{"compound": "surface of H3CO–Si–Si(NH)–H dimers strained by +1.5%", "method": "Quantum ESPRESSO (PBE, equivalent core)", "N 1s shift [eV]": -1.23, "Si 2p shift of the right atom [eV]": 0.36}
{"compound": "H2N-Si-Si-Cl surface dimer (ε = +1.5%)", "method": "Quantum ESPRESSO (PBE, equivalent core)", "N 1s shift [eV]": -0.22}
{"compound": "O-bridged dimer NC-Si-O-Si-F (ε = +1.5%)", "method": "r2SCAN ΔSCF with a full core hole", "N 1s shift [eV]": -1.08, "Si 2p shift of the right atom [eV]": 1.64}
{"compound": "surface of H2N–Si–Si(CH2)–Br dimers strained by +2%", "method": "Quantum ESPRESSO (PBE, equivalent core)", "N 1s shift [eV]": -0.26}
{"compound": "F–Si(NH)–Si(O)–OCH3 dimer with oxygen inserted into the dimer bond", "method": "VASP (PBE, initial state)", "N 1s shift [eV]": -0.81, "Si 2p shift of the right atom [eV]": 0.83}
{"compound": "H3CO–Si(NH)–O–Si–NH2 surface dimer", "method": "VASP (PBE, initial state)", "N 1s shift [eV]": -0.19, "Si 2p shift of the right atom [eV]": 0.74}
{"compound": "Cl–Si(NH)–O–Si–NH2 dimer under +2% strain", "method": "r2SCAN ΔSCF with a full core hole", "N 1s shift [eV]": -0.26, "Si 2p shift of the right atom [eV]": 1.37}
{"compound": "oxygen-bridged dimer NC–Si(NH)–O–Si–Cl on a surface strained by −1%", "method": "VASP (PBE, initial state)", "N 1s shift [eV]": -0.46, "Si 2p shift of the left atom [eV]": 0.69, "Si 2p shift of the right atom [eV]": 1.01}
{"compound": "H-Si(NH)-O-Si(O)-OCH3 surface dimer strained by +2%", "method": "r2SCAN ΔSCF with a full core hole", "N 1s shift [eV]": -1.49, "Si 2p shift of the right atom [eV]": 2.15}
{"compound": "H–Si(NH)–S–Si–Cl dimers at +0.5% strain", "method": "Quantum ESPRESSO (PBE, equivalent core)", "N 1s shift [eV]": -1.32, "Si 2p shift of the right atom [eV]": 1.21}